PET-MAD-S 1.6 (machine-learned potential) gives the B_{C} defect in hexagonal Nb2AuC (P63/mmc) (1 out of 8) a substitution energy of 0.34 eV.
PBEsol gives the Pb_{Al} defect in tetragonal Rh3Al (P4/mbm) (1 out of 8) a substitution energy of 2.63 eV.
MS-B86bl predicts that Pb substituting for In in PdNi4In (F-43m) (1 in 4) (remark: doubtful: it includes the strain energy of another functional's geometry) has a substitution energy of 1.13 eV.
SevenNet-0+D3(BJ) (machine-learned potential) gives the S_{O} defect (site 3 of 3) in monoclinic Sr2InSbO6 (P21/c) (1 out of 24) a substitution energy of 3.27 eV.
PET-OMat-S (machine-learned potential) gives the Al_{Mg} defect in cubic MgPt6Pd (Fm-3m) (1 out of 4) a substitution energy of -0.22 eV.
r2SCAN gives the P_{O} defect (4-fold site) in rhombohedral TiTa3O6 (R-3) (1 out of 24) a substitution energy of 5.52 eV.
r2SCAN predicts that the Sn_{In} defect (site 7 of 8) in monoclinic In8P4As3Sb (Cm) (1 out of 16) has a substitution energy of 1.18 eV.
PBEsol gives the Li_{Ga} defect in chalcopyrite CuGaS2 (I-42d) (1 out of 8) a substitution energy of 0.25 eV.
r2SCAN gives the Al_{Ge} defect (next to 3 Ge and 1 Sn) in monoclinic Sn7Ge4Si3 (Cm) (1 out of 12) a substitution energy of -0.12 eV.
PBEsol+D3(BJ) predicts that the Si_{As} defect (next to 4 In) in orthorhombic In5Ga2P5As2 (Imm2) (1 out of 4) (remark: doubtful: it includes the strain energy of another functional's geometry) has a substitution energy of 1.36 eV.
HSE06 predicts that the Ge_{Sb} defect (site 2 of 3) in triclinic In2Al2PSb3 (P1) (1 out of 12) (remark: doubtful: it includes the strain energy of another functional's geometry) has a substitution energy of 1.13 eV.
MACE-MPA-0 (machine-learned potential) predicts that the Lu_{Y} defect in tetragonal YRhAu2 (P4/mmm) (1 out of 8) has a substitution energy of -0.26 eV.
HSE06 predicts that the Te_{Sb} defect (site 3 of 3) in monoclinic In2Ga2AsSb3 (Pm) (1 out of 12) (remark: doubtful: it includes the strain energy of another functional's geometry) has a substitution energy of 0.06 eV.
SG4 predicts that the Ag_{Pd} defect in L12 PdCu3 (Pm-3m) (1 out of 8) has a substitution energy of 0.54 eV.
HSE06 gives Te substituting for Ca in scheelite-type CaMoO4 (I41/a) (1 in 8) (remark: doubtful) a substitution energy of 9.02 eV.
PBEsol gives the Hf_{Eu} defect in monoclinic EuLaI4 (C2/c) (1 out of 4) a substitution energy of 4.57 eV.
PET-MAD-S 1.6 (machine-learned potential) gives the Pt_{Pd} defect (4-fold site) in orthorhombic Y2Pd3AgAl4 (C222) (1 out of 9) a substitution energy of -0.68 eV.
HSE06 predicts that the P_{S} defect (site 1 of 4) in orthorhombic Bi3InS6 (Cmc21) (1 out of 24) (remark: doubtful: it includes the strain energy of another functional's geometry) has a substitution energy of 1.83 eV.
PET-OMAD-S (machine-learned potential) predicts that the Au_{Ir} defect (site 1 of 3) in tetragonal La2Ir4NiGe3 (P-4m2) (1 out of 12) has a substitution energy of 0.73 eV.
PBEsol predicts that Se substituting for S in In2S3 (R-3c) (1 in 24) has a substitution energy of 0.27 eV.
r2SCAN+D3(BJ) gives the Cu_{Ag} defect (site 1 of 3) in rhombohedral Pt3Ag5 (R-3m) (1 out of 20) a substitution energy of 0.06 eV.
PBEsol gives the Si_{Sb} defect (site 1 of 2) in monoclinic Ga7As5Sb2 (Cm) (1 out of 6) a substitution energy of 0.37 eV.
optB88-vdW gives the Ni_{Cu} defect in hexagonal AuCu3 (P63/mmc) (1 out of 18) (remark: doubtful: it includes the strain energy of another functional's geometry) a substitution energy of 0.08 eV.
BEEF-vdW predicts that Ge substituting for P (site 2 of 2) in Al3PSb2 (P3m1) (1 in 8) has a substitution energy of 1.31 eV.